DFT results

At the r2SCAN shifted to the HSE06 gap level, Ca2YNbO6 (C2/m) shows an onset of direct absorption at 1 per μm of 5.16 eV, a calculated onset above band gap of 0.35 eV, an onset of direct absorption at 10 per μm of 5.30 eV, a direct absorption at 589 nm of 0.00 per μm and an efficiency of an ideal solar cell 0.5 μm thick by direct absorption of 0.0 %.
According to r2SCAN, Ag7RhF12 (R-3) has a formation energy of -1.30 eV per atom.
At the r2SCAN+U level, LiPbCrO4 (Imma) shows an electron mass (along b) of 0.59 m_e, an electron mass (along a) of 0.65 m_e and an electron mass (along c) of 0.70 m_e.
At the r2SCAN level, Fe₂Si₃ (#164) shows an electrons per atom (filled shells, Fe 3d) of 7.3, a band centre from the Fermi level (filled shells, Fe 3d) of -2.01 eV, an electrons per atom (filled shells, Si 3p) of 2.8 and a band centre from the Fermi level (filled shells, Si 3p) of -5.03 eV.
According to r2SCAN, LaScNi10 (Pmmm) has a states at the Fermi level per eV per atom of its element (La 5d) of 0.26, a states at the Fermi level per eV per atom of its element (La 4f) of 0.046, a states at the Fermi level per eV per atom of its element (Sc 3d) of 0.29 and a states at the Fermi level per eV per atom of its element (Ni 3d) of 0.68.
According to r2SCAN, CaCr₂Al₁₀ (#129) has a nearest neighbours (Cr–Al) of 2.56 Å, a nearest neighbours (Al–Al) of 2.64 Å and a nearest neighbours (Ca–Al) of 3.18 Å.
At the r2SCAN level, CuCrHfS₄ (#11) shows a states at the Fermi level per eV per atom of its element (Cu 3d) of 0.24, a states at the Fermi level per eV per atom of its element (Cr 3d) of 0.12, a states at the Fermi level per eV per atom of its element (Hf 5d) of 0.56 and a states at the Fermi level per eV per atom of its element (S 3p) of 0.16.
At the r2SCAN+rVV10 level, Cs2GaAcI6 (C2/m) shows a field gradient Vzz (Cs) of -2.99 ×10²¹ V/m², a field gradient's asymmetry (Cs) of 0.43, a quadrupole coupling size (Cs) of 0.248 MHz, a highest NQR line (Cs) of 0.052 MHz, a field gradient Vzz (Ga) of 0.60 ×10²¹ V/m² and a field gradient's asymmetry (Ga) of 0.59.
At the HSE06 level, Ra₂AmS₆ (#137) shows a calculated band gap of 0.86 eV.
According to r2SCAN, Ti₂NiIr (#69) has an absorption of a small sphere in water (400 to 700 nm) of 9.5 μm²/μm³ and an absorption of a small sphere in water (700 to 1350 nm) of 5.3 μm²/μm³.
According to r2SCAN, Cu₃Ga₂ (#12) has an absorption of a small sphere in water (400 to 700 nm) of 15 μm²/μm³ and an absorption of a small sphere in water (700 to 1350 nm) of 2.8 μm²/μm³.
According to r2SCAN, Y₆BiSe₃S₂ (#12) has a permittivity at 633 nm (ε1) of -2.6 and a permittivity at 633 nm (ε2) of 4.7.
According to r2SCAN, Hf2Al3Ge3 (P-4m2) has a volume of 17.0 Å³ per atom.
According to r2SCAN, YIrZn (#63) has an electrons per atom (filled shells, Y 4d) of 2.2, a band centre from the Fermi level (filled shells, Y 4d) of -2.44 eV, an electrons per atom (filled shells, Ir 5d) of 8.3, a band centre from the Fermi level (filled shells, Ir 5d) of -2.40 eV, an electrons per atom (filled shells, Zn 3d) of 9.9 and a band centre from the Fermi level (filled shells, Zn 3d) of -7.31 eV.
According to r2SCAN, NaPa2UO8 (F222) has a mean electron effective mass of 11.00 electron masses.
According to r2SCAN, LaNiCuAs₂ (#119) has an interband ε2 (0.5 eV) of 43, an interband ε2 (0.75 eV) of 45, an interband ε2 (1 eV) of 30, an interband ε2 (1.25 eV) of 19, an interband ε2 (1.5 eV) of 13 and an interband ε2 (2 eV) of 13.